Calculated properties

With MACE-MPA-0 (machine-learned potential), we obtain for Pt₂La₂Ca (P4/mbm) a VRH shear modulus G of 19.59 GPa, a polycrystalline Young's modulus (Hill) of 53.23 GPa, a c11 of 77.24 GPa, a c12 of 56.89 GPa, a c13 of 49.82 GPa and a c33 of 99.71 GPa. Calculations on a substitutional iodine impurity at the selenium site (I_Se) (next to 3 Hf) in ZrHf₂S₄Se₂ (P3m1) (substitution level 1/8) with r2SCAN+rVV10 (remark: doubtful: it includes the strain energy of another functional's geometry) yield a ΔE_sub of 0.6 eV. With DFT (r2SCAN), we obtain for AlPdZr₂(110) surface (P4/mmm) (8.5 Å thick film) a vacuum work function of 3.8 eV. With DFT (r2SCAN), we obtain for a substitutional titanium impurity at the germanium site (Ti_Ge) in ZrBa₂GeO₆ (Fm-3m) (substitution level 1/4) an a-axis lattice constant of 8.115 Å, an average distance from the impurity site to the 6 nearest atoms of 1.973 Å and a change in average atomic volume of 1.012 %.